Computed values

formula	system	theory	remark	result
clean Ru(0001)	reaction [C2H5O]* + Ru(PhEt)(Et-chd) → [C2H5O]Ru(PhEt)* + Et-chd (Ru(PhEt)(Et-chd) = (1-ethyl-1,4-cyclohexadiene)(ethylbenzene)ruthenium) at a full inhibitor layer of ethanol (bound by EtOH → C2H5O* + ½ H2; 5.7 per nm²), less one molecule per cell,, supercell area 1.57 nm², p_gas = 10 Pa	transition-state theory on r2SCAN+rVV10	not checked against measurements; from a constrained structure, not a true saddle; the true top may be higher; with estimated vibrations	Arrhenius activation energy of the reaction from the adsorbed state (250 °C) 2.76 eV; log10 of the prefactor of the reaction from the adsorbed state in s⁻¹ (250 °C) 13.6; log10 of the rate constant of the reaction from the adsorbed state in s⁻¹ (250 °C) -13.0; log10 of the reaction probability per collision (250 °C) -26.8
sapphire (alumina)	V_{O}–C_{Al} complex, charge 0, spin 1/2, about C1 symmetry, nucleus: Al with 5 O at 1.85 to 2.00 Å and 1 C at 2.23 Å, 2.23 Å from the atom with the most spin	PBEsol on HSE06 geometries	this charge is never the stable one; the isotropic part lacks core polarization	isotropic ²⁷Al hyperfine coupling a 87.9 MHz; axial ²⁷Al hyperfine coupling b (A∥ = a + 2b) 7.31 MHz
a-SiO2 with an OH site density of 4.1 sites/nm²	reaction [C2H2O2]H* + RuO4 → [C2H2O2]ORuO2(OH)* at a full inhibitor layer of acetic acid (bound by AcOH + OH* → C2H3O2* + H2O; 3.4 per nm²), supercell area 1.45 nm², p_gas = 10 Pa	transition-state theory on r2SCAN+rVV10	not checked against measurements; one patch of a glass that a learned potential made; the slab has a lower form; with estimated vibrations	log10 of the net rate per site in s⁻¹, ignoring competing reactions (150 °C) -9.0; log10 of the net rate per site in s⁻¹, ignoring competing reactions (250 °C) -7.3; log10 of the net rate per site in s⁻¹, ignoring competing reactions (350 °C) -6.2
pristine am-InGaZnO4 surface	N atom (bonded to 2 C and Hf, and to Ga of the surface) of intact adsorbed HfCp(NMe2)3, surface coverage 0.86 nm⁻²	r2SCAN+rVV10	one small patch, and a learned potential made the glass	shortest bond length N-C 1.47 Å; longest bond length N-C 1.48 Å; bond length N-Hf 2.35 Å; bond length N-Ga (to the surface) 1.99 Å; height above the adsorbate-free surface's top heavy atom -0.1 Å